Computed values

crystal, symmetry, measured, functional, result
NbAlSr₂O₆, P4/mmm, -, DFT-PBEsol, density 5.440 g cm⁻³; nearest-neighbor distance averaged over all atoms 2.076 Å; length of lattice vector a 3.919 Å; cell parameter along the c axis 7.772 Å; average nearest-neighbor distance at the 5-coordinate Al site 1.950 Å
Cd₂SnPb₂Te₅, R3m, -, DFT-PBEsol, density 7.704 g cm⁻³; nearest-neighbor distance averaged over all atoms 3.071 Å; length of lattice vector a 4.413 Å; cell parameter along the c axis 53.51 Å; average nearest-neighbor distance at the 6-coordinate Te site 3.113 Å
wurtzite GaN, P6₃mc, "density 6.1 g/cm³ (hexagonal, 293 K), a = 3.189, c = 5.185 Å (300 K)", DFT (LDA), density 6.274 g cm⁻³; nearest-neighbor distance averaged over all atoms 1.929 Å; length of lattice vector a 3.154 Å; cell parameter along the c axis 5.143 Å; average nearest-neighbor distance at the 4-coordinate Ga site 1.931 Å
Li₄RbCsBr₆, C2/m, -, DFT-PBE, density 3.413 g cm⁻³; nearest-neighbor distance averaged over all atoms 2.763 Å; length of lattice vector a 7.315 Å; unit-cell parameter b 13.51 Å; cell parameter along the c axis 7.313 Å; lattice parameter β (conventional cell) 102.3 degrees
Al₃Co, R3̄m, -, DFT-PBEsol, density 4.139 g cm⁻³; nearest-neighbor distance averaged over all atoms 2.516 Å; length of lattice vector a 2.805 Å; cell parameter along the c axis 24.71 Å; average nearest-neighbor distance at the 6-coordinate Co site 2.419 Å
ordered Al₀.₅Ga₀.₅N, P3m1, -, DFT-PBE, density 4.624 g cm⁻³; nearest-neighbor distance averaged over all atoms 1.925 Å; length of lattice vector a 3.173 Å; cell parameter along the c axis 10.28 Å; average nearest-neighbor distance at the 4-coordinate N site 1.938 Å
TiVO4, Cmmm, -, DFT-PBE, density 4.353 g cm⁻³; nearest-neighbor distance averaged over all atoms 1.934 Å; length of lattice vector a 6.513 Å; unit-cell parameter b 6.573 Å; cell parameter along the c axis 2.901 Å; minimum pair distance r_min around V sites 1.925 Å
FeLiSrO₃, P2/m, -, DFT-PBEsol, density 4.309 g cm⁻³; nearest-neighbor distance averaged over all atoms 1.941 Å; length of lattice vector a 5.946 Å; unit-cell parameter b 3.427 Å; cell parameter along the c axis 7.918 Å; lattice parameter β (conventional cell) 108.6 degrees
KInH2O2, Amm2, -, DFT-PBE, density 3.224 g cm⁻³; nearest-neighbor distance averaged over all atoms 1.441 Å; length of lattice vector a 3.994 Å; unit-cell parameter b 4.043 Å; cell parameter along the c axis 11.99 Å; mean radius of the first coordination shell around the indium site 2.272 Å
VHfNbO6, Cm, -, DFT-PBE, density 6.167 g cm⁻³; nearest-neighbor distance averaged over all atoms 1.987 Å; length of lattice vector a 14.64 Å; unit-cell parameter b 3.142 Å; cell parameter along the c axis 4.900 Å; lattice parameter β (conventional cell) 90.79 degrees
AlCoNi, P3m1, -, DFT-PBE, density 6.787 g cm⁻³; nearest-neighbor distance averaged over all atoms 2.437 Å; length of lattice vector a 3.988 Å; cell parameter along the c axis 2.569 Å; average nearest-neighbor distance at the 8-coordinate Al site 2.475 Å
PbSi₃C₂Ge₂, Pm, -, DFT-PBE, density 5.622 g cm⁻³; nearest-neighbor distance averaged over all atoms 2.119 Å; length of lattice vector a 5.352 Å; unit-cell parameter b 3.096 Å; cell parameter along the c axis 8.356 Å; lattice parameter β (conventional cell) 100.7 degrees